{"compound": "Ti2FeBa4O10", "space_group": "Cmce", "method": "r2SCAN+U", "hole mass (along a) [m_e]": 6.2, "hole mass (along c) [m_e]": 18}